## non-crystalline Si2N2O with 1.7 NH2, 3.4 OH and 3.4 NH terminations per nm², surface O atom (bonded to Si, and to B of the adsorbate; 1.0 Å below the adsorbate-free surface's top heavy atom) beside intact adsorbed BCl3, adsorbate coverage of 0.85 per nm²
r2SCAN+rVV10 results
remark: one small patch, and a learned potential made the glass; the surface is metastable, as it has a lower form; a bond of the surface opens
r(O-Si): 1.61 Å
length of the O-B bond to the adsorbed species: 1.40 Å

## Si0.5Ge0.5(100) surface with OH bound to the Si atom and H to the Ge atom of each dimer, on alternating sides of the row, surface O atom (bonded to Si, and to Si of the adsorbate; level with the adsorbate-free surface's top heavy atom) beside the adsorbed product of the step O-H* + Si2Cl6 → O-Si(SiCl3)Cl2* + HCl (SiCl3 = trichlorosilyl), adsorbate coverage of 0.82 per nm²
r2SCAN+rVV10 results
remark: one random arrangement of the alloy; the product may have lower forms
r(O-Si): 1.67 Å
length of the O-Si bond to the adsorbed species: 1.60 Å